Computed values

## Σ3 (22-1)/(001)[1-10] asymmetric tilt grain boundary in CsCl-type RuAl
r²SCAN results
radius of the largest empty sphere, measured to the nearest atom center: 2.09 Å

## Σ5 (310)[001] symmetric tilt grain boundary in bcc Mo
r²SCAN results
radius of the largest empty sphere, measured to the nearest atom center: 2.19 Å

## Ru (hcp) bicrystal with a (10-18) symmetric tilt boundary, rotation axis [1-210]
r²SCAN results
radius of the largest empty sphere, measured to the nearest atom center: 2.08 Å

## asymmetric 48.2° grain boundary (5 -7 1)/(-1 -1 1) (Σ15) in fcc Cu
r²SCAN results
largest void radius, taken to atomic centers with no atomic radius subtracted: 1.96 Å

## MoSi2 (C11b), (101)[010] symmetric tilt grain boundary
r²SCAN results
radius of the largest empty sphere, measured to the nearest atom center: 2.15 Å

## Σ55 (756)[11-2] symmetric tilt grain boundary in bcc Ta
r²SCAN results
radius of the largest empty sphere, measured to the nearest atom center: 2.24 Å

## the Σ17 (223)[1-10] symmetric tilt grain boundary in rock-salt TiN
r²SCAN results
radius of the largest empty sphere, measured to the nearest atom center: 1.96 Å

## superlattice extrinsic stacking fault on (1 1 1) with displacement vector 1/3[-1 -1 2] on each of two planes in L12 Al3Sc
r²SCAN results
largest void radius, taken to atomic centers with no atomic radius subtracted: 2.04 Å

## Σ5 (310)[001] symmetric tilt grain boundary in diamond-cubic C
r²SCAN results
radius of the largest empty sphere, measured to the nearest atom center: 1.65 Å

## Σ9 (110)/(-7-78)[1-10] asymmetric tilt grain boundary in bcc W
r²SCAN results
radius of the largest empty sphere, measured to the nearest atom center: 2.19 Å

## the (102) twin boundary in C54 TiSi2, with a the shortest axis and c the longest
r²SCAN results
radius of the largest empty sphere, measured to the nearest atom center: 2.13 Å

## Σ7 (111) twist grain boundary in diamond-cubic Si
r²SCAN results
remark: may depend on the cell's size
radius of the largest empty sphere, measured to the nearest atom center: 2.59 Å

## Os (hcp) bicrystal with a (22-43) symmetric tilt boundary, rotation axis [1-100]
r²SCAN results
radius of the largest empty sphere, measured to the nearest atom center: 2.18 Å

## the (11-21)[1-100] symmetric tilt grain boundary in hcp Ti
r²SCAN results
remark: r2SCAN puts another bulk phase lower; a lower structure may exist; may depend on the cell's size
radius of the largest empty sphere, measured to the nearest atom center: 2.02 Å

## asymmetric 41.0° grain boundary (1 -11 7)/(3 -3 1) (Σ57) in CsCl-type NiAl
r²SCAN results
largest void radius, taken to atomic centers with no atomic radius subtracted: 2.21 Å

## (33-61) boundary between twin-related grains of WC in the WC crystal structure
r²SCAN results
radius of the largest empty sphere, measured to the nearest atom center: 2.07 Å

## [1-10] asymmetric tilt Σ3 (11-1)/(-1-15) GB of Ge (diamond structure)
r²SCAN results
remark: may depend on the cell's size
radius of the largest empty sphere, measured to the nearest atom center: 2.85 Å

## asymmetric Σ11 (441)/(-2-25) [1-10] tilt grain boundary in face-centered cubic silver
r²SCAN results
remark: a lower structure may exist; may depend on the cell's size
radius of the largest empty sphere, measured to the nearest atom center: 2.31 Å

## asymmetric 87° grain boundary (1 -1 4)/(-1 1 -1) in L10 TiAl
r²SCAN results
remark: without spin, though a magnetic state lies lower; its electronic or magnetic state is unsure
largest void radius, taken to atomic centers with no atomic radius subtracted: 2.20 Å

## the (11-26) twin boundary in WC-type MoP
r²SCAN results
radius of the largest empty sphere, measured to the nearest atom center: 2.17 Å

## Os-rich (1 1 1) antiphase boundary with displacement vector 1/2[1 -1 1] in CsCl-type OsAl
r²SCAN results
largest void radius, taken to atomic centers with no atomic radius subtracted: 1.74 Å

## Σ11 [1-10](332) symmetrical tilt grain boundary in fcc iridium
r²SCAN results
radius of the largest empty sphere, measured to the nearest atom center: 2.18 Å

## 69° (-7 -1 -4)/(-1 -2 3) asymmetric grain boundary in θ-CuAl2
r²SCAN results
remark: a lower structure may exist
largest void radius, taken to atomic centers with no atomic radius subtracted: 2.07 Å

## the Σ13 (431)[-111] symmetric tilt grain boundary in fluorite CoSi2
r²SCAN results
remark: may include another fault beside the boundary; a lower structure may exist
radius of the largest empty sphere, measured to the nearest atom center: 2.30 Å